Task: estimate the r²SCAN+rVV10 result for the band of the O-H stretch of weakly hydrogen-bonded OH bonded to two Hf (the lower in wavenumber of 2 such; one mode per cell) at the reacting site after the step O-H* + HfCl4 → O-HfCl3* + HCl on amorphous HfO2 with a surface OH density of 6.7 nm⁻² (in-plane cell area of 1.2 nm²) (remark: not checked against measurements; one small patch, and a learned potential made the glass; the product may have lower forms).
Answer: IIR per cell (E ⊥ surface) 69 km/mol

Task: estimate the harmonic transition-state theory on optB88-vdW//rev-vdW-DF2 result for the reaction Ru(CH3)Cp(CO)2* + O* → Ru(CH3)(CO)2* + cyclo[CH(O)CHCHCHCH]* on Ru(0001) (remark: the same calculation in rev-vdW-DF2 missed its lab check on barriers; a ligand is bound by another atom than usual; only an estimate, as no saddle converged).
Answer: log₁₀(k_−1/s⁻¹), reverse step, per site with θ = 1 for each reacting adsorbate, T = 300 °C 1.9